First-principles data

When gaseous EtCpH (name: 1-ethylcyclopentadiene) is calculated with G0W0@ωB97X-D3(BJ)//ωB97X-D3(BJ) (remark: not checked against measurements), the binding energy of occupied level 15 (counted from the highest, with levels of like energy grouped) is 20.5 eV, the binding energy of occupied level 16 (counted from the highest, with levels of like energy grouped) is 22.3 eV, the binding energy of occupied level 17 (counted from the highest, with levels of like energy grouped) is 24.6 eV and the binding energy of occupied level 18 (counted from the highest, with levels of like energy grouped) is 26.5 eV.